Ca₃MgO₄ (space group Cmmm); hybrid DFT (HSE06); theoretical least direct gap: 5.67 eV; theoretical band gap with spin-orbit coupling: 5.60 eV
Ca₃Mn₄O₁₂Y (space group Pm); r2SCAN+U; bulk modulus: 186 GPa
FeTa₄Te₄ (space group Pbam); r2SCAN+rVV10; density: 9.11 g/cm³
eskolaite (chromium sesquioxide); DFT (r2SCAN); Curie Weiss temperature: -181 K; fastest magnon speed: 16 km/s [observed: Curie-Weiss temperature -485 K (Al2O3 type)]
Te₃YZr (space group C2/m); r2SCAN+rVV10; field gradient Vzz (Y): 1.73 ×10²¹ V/m²; field gradient's asymmetry (Y): 0.83; field gradient Vzz (Zr): 1.74 ×10²¹ V/m²; field gradient's asymmetry (Zr): 0.69; quadrupole coupling size (Zr): 7.40 MHz; highest NQR line (Zr): 2.06 MHz
AsCs₂NaS₄ (space group C2/m); r2SCAN+rVV10 shifted to the HSE06 gap; onset of direct absorption at 1 per μm: 3.24 eV; theoretical onset above band gap: 0.13 eV; onset of direct absorption at 10 per μm: 3.89 eV; direct absorption at 589 nm: 0.00 per μm; efficiency of an ideal solar cell 0.5 μm thick by direct absorption: 2.5 %
LaSb₃Sn (space group Pbcm), recoil-free γ-ray resonance absorption by antimony-121; r2SCAN+rVV10; mean isomer shift against InSb: -1.53 mm/s
Cu₆FeZn₁₂ (space group R3̄); DFT (r2SCAN); nearest neighbours (Fe–Cu): 2.50 Å; nearest neighbours (Cu–Zn): 2.51 Å; nearest neighbours (Zn–Zn): 2.54 Å